Calculated properties

Compound & Case & Theory & Remark & Result \\
\hline
adsorbate-free Mo(110) & surface Mo atom (bonded to H and 10 Mo, and to C of the adsorbate; 0.1 Å above the adsorbate-free surface's top heavy atom) beside intact adsorbed Ta(NtBu)(NEt2)3, coverage = 0.65/nm2 & PBEsol ΔSCF on r²SCAN+rVV10 geometries & its lab check passed, but had no case like this & Mo 3d5/2 core-level binding energy (CLBE, Fermi-level reference, aligned to one measured peak) 227.71 eV; Mo 3d5/2 binding energy shift relative to the substrate peak -0.19 eV \\
α-cristobalite SiO2(101) with 4.9 single silanols per nm² & Mo atom (in C8H19MoN2S; bonded to 2 N and S, and to O of the surface) of the adsorbed product of the step O-Mo(NtBu)2(NMe2)* + H2S → O-Mo(NtBu)2(SH)* + HNMe2 (earlier: Mo(NtBu)2(NMe2)2 binds at O-H and loses NMe2 as HNMe2), coverage 0.61 per nm² & PBEsol ΔSCF on r²SCAN+rVV10 geometries & its lab check passed, but had no case like this; its calibration, in a metal, may not carry over; the product may have lower forms; less sure for a transition metal in a compound & E$_B$(Mo 3d5/2) (adsorbate-free surface E$_{vac}$ = 0, calibrated to one experimental line) 235.88 eV \\
bare monoclinic HfO2(001) & Mo atom (bonded to 6 C) of intact adsorbed Mo(CO)6, coverage 0.95 per nm² & r²SCAN ΔSCF on r²SCAN+rVV10 geometries & its lab check passed, but had no case like this; the surface is metastable, as it has a lower form; its calibration, in a metal, may not carry over; a bond of the surface opens; less sure for a transition metal in a compound & E$_B$(Mo 3d5/2) (adsorbate-free surface E$_{vac}$ = 0, calibrated to one experimental line) 233.37 eV \\
bare Rh(111) & Mo atom (bonded to O and 4 Cl, and to Rh of the surface) of intact adsorbed MoOCl4, coverage 1.01 per nm² & r²SCAN ΔSCF on r²SCAN+rVV10 geometries & its lab check passed, but had no case like this; its calibration, in a metal, may not carry over; at best metastable, as a reacted form is lower; less sure for a transition metal in a compound & Mo 3d5/2 core-level binding energy (CLBE, Fermi-level reference, aligned to one measured peak) 229.12 eV \\